{"compound": "Si adatom on the Si termination of B20-RhSi(110)", "system": "non-reconstructed surface, lowest-γ termination", "method": "r²SCAN", "remark": "not checked against measurements", "Vineyard attempt frequency (across [001]) [THz]": 5.1, "magnitude of the saddle's imaginary frequency (across [001]) [THz]": 4.0}